orthorhombic NiGe (space group Pnma), +2.25% shear strain between [001] and [010] by DFT-LDA → theoretical energy band gap 0.00 eV